crystal, space group, system, method, result
NaInClI, R3m, 2 GPa, DFT (PBE), lattice constant a 4.312 Å; lattice constant c 22.67 Å; density 4.096 g/cm³; mean distance to the nearest neighbour 3.005 Å
Ba4Co6SeO16, Fmm2, -, r2SCAN meta-GGA, net moment 0.0 μB/atom
Fe5Pt, P-3m1, -, DFT (PBEsol), density of states within about 0.2 eV of the Fermi level 0.975 states/eV per atom; spin polarisation near the Fermi level -61.77 %; largest spin moment on one atom 2.815 μB
BaB2S4, Cc, +2.4% biaxial strain in the (100) plane, DFT (PBEsol), longest distance from Ba to its first shell of neighbours 3.462 Å; strain normal to the (100) plane -2.456 %